F on O's site in amorphous In-Ga oxide (In:Ga = 2:1), at an O site originally bonded to Ga at 1.90 Å, In at 2.03 Å, In at 2.18 Å / HISS (remark: a learned potential made the glass; not checked against measurements; one site in one model) / Fermi level, counted upwards from the conduction band minimum, at which the ion takes two electrons and parts into a neutral O vacancy and a distant ion (charge +1) 0.71 eV
Si2H6* → SiH3SiH2* + H* on Br-precovered, Si-terminated TaSi2(10-12) (7.9 Br/nm²), lateral cell area: 1.53 nm² / r2SCAN+rVV10//rev-vdW-DF2 (remark: the same calculation in rev-vdW-DF2 missed its lab check on clean surfaces' barriers; the surface itself rearranges; it may split as it lands; the layer has a lower arrangement that the search missed; the saddle has no imaginary mode on a rigid slab; the layer rearranges into a higher form than its reference, and a lower one may exist; may include a further rebuilding of the surface; DFT didn't follow the whole path) / activation barrier relative to the adsorbed reactant 1.01 eV
c-elemental silicon, bismuth-carbon pair (Bi_Si–C_Si), net spin moment: 0 μB for charge +1, 1 μB for charge 0 / DFT-r2SCAN (remark: from an extrapolated curve; such barriers missed their lab check, and real ones can be far lower) / ΔEb for electron capture, q = +1 (classical, from potential energy curves along the configuration coordinate) 0.10 eV / classical barrier to hole trapping by the defect in charge state 0, from configuration-coordinate curves 0.03 eV
zinc-blende gallium(III) phosphide, oxygen on the phosphorus site (O_P), charge state +1 / HSE06 (partly with r2SCAN force constants) + T-matrix (remark: not checked against measurements; the defect's scattering is probably a little low; a charged defect's resonance can depend on the cell's size) / lowest-lying phonon scattering resonance frequency, phase-shift derived, sharp or broad 2.1 THz